Q: What does HSE06+D3 give for RbH2I [#59] (lattice parameters set to CsH2I values)?
A: The computed band gap is 5.2 eV.

Task: estimate the HSE06 result for NbRh2Al3 [#123] (-2% isotropic strain within the (001) plane).
Answer: computed band gap 0.0 eV

Q: What does PBEsol+D3(BJ) give for CdZnPb2As4 [#82]?
A: The density of states within about 0.2 eV of the Fermi level is 0.080 states/eV per atom.

Q: What does HLE16 give for KSrHgP [#216]?
A: The electron effective mass is 0.29 m_e.

Task: estimate the PBEsol result for CaPb2SnTe4 [#10].
Answer: lowest optical phonon at the zone centre (negative if imaginary) 27.44 cm⁻¹

Q: What does MS0 give for Fr2AsIBr4 [I4mm]?
A: The hole mass (harmonic mean over directions) is 2.419 m_e.

Q: What does HSE06 give for GaSbSSe3 [#1]?
A: The computed band gap is 2.3 eV.

Q: What does PET-MAD-S 1.6 (machine-learned potential) give for SrCu2SiS3Se [P1] (remark: without LO-TO splitting)?
A: The highest zone-center phonon is 508 cm-1.

Task: estimate the PET-OMat-S (machine-learned potential) result for wurtzite GaAs.
Answer: highest zone-centre vibration of the computed cell 251.9 cm⁻¹

Q: What does GW (G0W0 from r²SCAN) give for K2Na3H5 [C2/m]?
A: The computed smallest direct gap is 5.921 eV.

Q: What does GFN1-xTB (tight binding) give for B2NP [#115] (+2% isotropic strain within the (001) plane)?
A: The volume is 9 Å³/atom.

Q: What does r2SCAN give for epsilon-Co3N?
A: The lowest optical phonon at the zone centre (negative if imaginary) is -677.3 cm⁻¹.

Q: What does AM05 give for Y4SnN2S [#187]?
A: The density of states within about 0.2 eV of the Fermi level is 0.307 states/eV per atom.

Q: What does mBEEF give for ZnGa2 [Fm-3m]?
A: The volume is 18 Å³/atom.

Q: What does r2SCAN give for Cu2NiSiO4 [#10] (under uniaxial strain of +0.8% in the [001] direction) (remark: without LO-TO splitting)?
A: The highest zone-center phonon is 787 cm-1.

Task: estimate the PBEsol result for Pt3Mg [#65].
Answer: Poisson's ratio (Hill average) 0.321, longitudinal speed of sound in a polycrystal 4.439 km/s, transverse speed of sound in a polycrystal 2.282 km/s and elastic Debye temperature 308.2 K